| Formula | Symmetry | Theory | Remark | Formation energy referenced to the Immm phases of Rb₂CdFCl₃ and K₂CdFCl₃ [meV atom⁻¹] |
|---|---|---|---|---|
| KRbCdFCl₃ | Imm2, orthorhombic | LDA | doubtful: the cell and its end members may not have kept one structure | -0.088 |